| Compound | Space group | System | Theory | Remark | Result |
|---|---|---|---|---|---|
| Ti13Mo13SiC25 | R3 | - | LDA | - | density of states N(E) averaged over approximately EF ± 0.4 eV 0.131 states/eV per atom |
| MnCo4Pd intermetallic | P2/m, No. 10 | - | r2SCAN | - | density of states N(E) averaged over approximately EF ± 0.4 eV 0.686 states/eV per atom; spin polarization ratio near the Fermi energy -59.10 %; highest spin magnetic moment among all atomic sites 3.772 Bohr magnetons |
| HfNb2Fe9 intermetallic | R-3m, No. 166 | - | PBEsol | - | density of states N(E) averaged over approximately EF ± 0.4 eV 1.225 states/eV per atom; spin polarization ratio near the Fermi energy -10.90 %; highest spin magnetic moment among all atomic sites 1.545 Bohr magnetons |
| B11 TiAu | P4/nmm, No. 129 | Bi substituting for Ti, substituted fraction x = 1/16 | PBEsol | - | density of states N(E) averaged over approximately EF ± 0.4 eV 0.592 states/eV per atom |
| CaCoNiGe2 | I-4m2 | - | r2SCAN | - | density of states N(E) averaged over approximately EF ± 0.4 eV 0.486 states/eV per atom; spin polarization ratio near the Fermi energy 6.26 %; highest spin magnetic moment among all atomic sites 1.086 Bohr magnetons |
| palladium sulfide PdS | P-3m1, No. 164 | neutral O interstitial defect, +2% biaxial strain in the (0001) plane, 36-atom supercell | TPSS | - | density of states N(E) averaged over approximately EF ± 0.4 eV 0.547 states/eV per atom |
| ScNbPd14 intermetallic | P4/mmm, No. 123 | Pt substituting for Pd (site 2 of 5), substituted fraction x = 1/28 | r2SCAN+SOC | - | density of states N(E) averaged over approximately EF ± 0.4 eV 0.902 states/eV per atom |
| NbW2MoS8 | P1 | - | TM | - | density of states N(E) averaged over approximately EF ± 0.4 eV 0.283 states/eV per atom |
| Y4Zn3Sn intermetallic | R-3m, No. 166 | - | PBEsol | - | density of states N(E) averaged over approximately EF ± 0.4 eV 0.699 states/eV per atom |
| silver arsenide Ag8As | I4/mmm, No. 139 | Au substituting for Ag (next to 10 Ag and 2 As), substituted fraction x = 1/24 | r2SCAN | - | density of states N(E) averaged over approximately EF ± 0.4 eV 0.290 states/eV per atom |
| tungsten rhenium selenide W3ReSe8 | Imm2, No. 44 | P substituting for Se (site 4 of 4), substituted fraction x = 1/16 | GFN1-xTB (tight binding) | - | density of states N(E) averaged over approximately EF ± 0.4 eV 0.157 states/eV per atom |
| Nb2Fe intermetallic | I4/mcm, No. 140 | Mn substituting for Fe, substituted fraction x = 1/8 | MS-PBEl | - | density of states N(E) averaged over approximately EF ± 0.4 eV 1.125 states/eV per atom |
| Zr4CuC2N | R-3m, No. 166 | neutral Cu antisite on the N site, supercell size: 32 atoms | PBEsol | - | density of states N(E) averaged over approximately EF ± 0.4 eV 0.436 states/eV per atom |
| Ca2PtAu intermetallic | Fm-3m, No. 225 | - | HSE06 | - | density of states N(E) averaged over approximately EF ± 0.4 eV 0.389 states/eV per atom |
| zinc copper aluminum oxide ZnCuAl4O8 | F-43m, No. 216 | - | PBEsol | - | density of states N(E) averaged over approximately EF ± 0.4 eV 0.247 states/eV per atom; spin polarization ratio near the Fermi energy -74.83 %; highest spin magnetic moment among all atomic sites 0.617 Bohr magnetons; ZnAl2O4–CuAl2O4 mixing energy (Fd-3m endmembers as reference) 2.281 meV/atom |
| Cr3Si-type Nb3Si | - | Mn substituting for Si, doped with 12.5% manganese | r2SCAN | - | density of states N(E) averaged over approximately EF ± 0.4 eV 0.910 states/eV per atom |
| barium yttrium manganese phosphide BaYMn4P4 | P4/mmm, No. 123 | Se substituting for P (4-fold site), substituted fraction x = 1/16 | HSE06 | - | density of states N(E) averaged over approximately EF ± 0.4 eV 0.354 states/eV per atom; spin polarization ratio near the Fermi energy -27.04 %; total spin moment per cell 58.85 Bohr magnetons; highest spin magnetic moment among all atomic sites 3.694 Bohr magnetons |
| Co7Ag intermetallic | P1, No. 1 | Au substituting for Ag, substituted fraction x = 1/4 | PBEsol | - | density of states N(E) averaged over approximately EF ± 0.4 eV 0.991 states/eV per atom; spin polarization ratio near the Fermi energy -60.49 %; total spin moment per cell 44.93 Bohr magnetons; highest spin magnetic moment among all atomic sites 1.669 Bohr magnetons |
| calcium copper iridium oxide CaCu3Ir4O12 | Im-3, No. 204 | Fe substituting for Cu, substituted fraction x = 1/6 | PBEsol | doubtful: the average over energy may be far from the value at the Fermi level itself, and can even change the other way | density of states N(E) averaged over approximately EF ± 0.4 eV 0.706 states/eV per atom |
| BaCaZnIn intermetallic | F-43m, No. 216 | neutral H interstitial defect, supercell size: 32 atoms | r2SCAN | - | density of states N(E) averaged over approximately EF ± 0.4 eV 0.650 states/eV per atom |
| niobium aluminum carbide Nb4AlC2 | Cmcm, No. 63 | Ga substituting for Al, substituted fraction x = 1/4 | r2SCAN | - | density of states N(E) averaged over approximately EF ± 0.4 eV 0.402 states/eV per atom |
| PtNi2CuAl4 intermetallic | P4mm, No. 99 | Ge substituting for Al (next to 6 Al and 8 Ni), substituted fraction x = 1/16 | r2SCAN | - | density of states N(E) averaged over approximately EF ± 0.4 eV 0.325 states/eV per atom |
| Y2NiZn intermetallic | Fm-3m, No. 225 | Cu substituting for Ni, substituted fraction x = 1/8 | PBEsol | - | density of states N(E) averaged over approximately EF ± 0.4 eV 0.726 states/eV per atom |
| Sr5Pt2Sn intermetallic | I4/mcm, No. 140 | - | HSE06 | - | density of states N(E) averaged over approximately EF ± 0.4 eV 0.487 states/eV per atom; G_VRH 16.02 GPa; E_Hill 41.44 GPa; elastic constant C11 52.36 GPa; elastic constant C12 29.85 GPa; elastic constant C13 23.07 GPa |